{"compound": "Ba2Bi2O7", "space_group": "#74", "method": "r2SCAN meta-GGA", "lowest optical phonon at the zone centre (negative if imaginary) [cm⁻¹]": 43.93}
{"compound": "Cd3ZnTe3S", "space_group": "#25", "method": "GGA-PBEsol", "volume [Å³ per atom]": 29.8}
{"compound": "InGa3P2Sb2", "space_group": "#160", "system": "+4.5% shear, axes [11-20] and [1-100]", "method": "PET-OMAD-S (machine-learned potential)", "energy relative to the unstrained cell [meV/atom]": 4.118, "shear stress [GPa]": 1.123}
{"compound": "BeAlGaTe3Se", "space_group": "#1", "method": "HSE06 hybrid DFT", "mean distance from Ga to its 4 nearest neighbours [Å]": 2.595}
{"compound": "LaZnSi", "space_group": "#74", "method": "r2SCAN meta-GGA", "resistivity at 300 K [μΩ cm]": 37.9}
{"compound": "wurtzite ZnS", "space_group": "P63mc", "system": "-4.5% uniaxial strain along [1-100]", "method": "PET-OMAD-S+D3(BJ) (machine-learned potential)", "energy relative to the unstrained cell [meV/atom]": 10.99, "uniaxial stress, positive in tension [GPa]": -3.960}
{"compound": "Ba2Rh4Ge2AsP", "space_group": "#38", "method": "PET-OMAD-S (machine-learned potential)", "energy of formation [eV per atom]": -0.86}
{"compound": "KYSSe", "space_group": "#160", "method": "PBEsol+D3(BJ)+SOC", "volume [Å³ per atom]": 25.4}